- Sc5Ge2 (space group No. 166): DFT-r2SCAN largest atomic moment 0.74 μB, magnetisation 0.37 T, size of the spin polarisation at Fermi level 32 %, lead of parallel spins over the best other order 14 meV per magnetic atom